Calculated properties

InNaSe2 in P-3m1; HISS; calculated band gap Eg 2.32 eV
CdAt2 in R-3m, at 1 GPa; optB88-vdW; calculated band gap Eg 1.25 eV
Al2Ga3N3Sb2 in R3m; DFT-HSE06; calculated band gap Eg 0.00 eV
Ni3Pd3Ge2Si in P-62m; DFT-HSE06; calculated band gap Eg 0.00 eV
RuV2Ti in F-43m; DFT-r2SCAN; calculated band gap Eg 0.00 eV
Mg3In in P63/mmc; DFT-PBEsol; calculated band gap Eg 0.00 eV [lab value: Mg3In (AuCu3 type, Pm-3m): band gap 0 eV (a metal, no gap)]
ReLi3O4 in I-42m; GW (G₀W₀@r2SCAN); calculated band gap Eg 2.58 eV
moganite (SiO2), +1.5% isotropic strain within the (010) plane; HISS; calculated band gap Eg 8.75 eV [lab value: unstrained SiO2 (α-quartz, P3121): band gap 8.9 eV]
PbNa2GeSe4 in Cm, +2.25% isotropic strain within the (010) plane; DFT-HSE06; calculated band gap Eg 2.03 eV
SiC in P4_2/mnm, -0.8% isotropic strain within the (001) plane; WC; calculated band gap Eg 1.96 eV [lab value: unstrained SiC (phase not stated): band gap 2.3 eV (298 K, one of two polymorphs)]
ZnCu6Au in P4/mmm; LDA (VWN); calculated band gap Eg 0.00 eV
CrN2 in P-6m2; PBEsol+DMFT; calculated band gap Eg 0.75 eV
MgCdTe2 in P-4m2, at 1.5 GPa; M05; calculated band gap Eg 3.54 eV
AgAuBr6 in R-3; BEEF-vdW; calculated band gap Eg 0.19 eV
Ga3InTe3S in P3m1, at 2 gigapascals; optB86b-vdW; calculated band gap Eg 0.31 eV
Cu4PtHf in F-43m; DFT-HSE06; calculated band gap Eg 0.00 eV